Calculations on a freestanding ZrO<sub>2</sub> membrane with (001) faces and 6 cation layers, derived from the monoclinic P21/c polymorph (2×1 cell, bare, doped with 1 Al for Zr and 1 F for O per 54 Å² cell, dopants in the second cation layer) with PBEsol on r²SCAN+rVV10 geometries (remark: not checked against measurements) yield a solution energy per Al, taking up corundum and HF and giving off monoclinic ZrO<sub>2</sub> and H<sub>2</sub>O of -0.235 eV per Al and a change in E<sub>vac</sub>(dopant side) − E<sub>vac</sub>(far side) due to doping of -0.04 eV.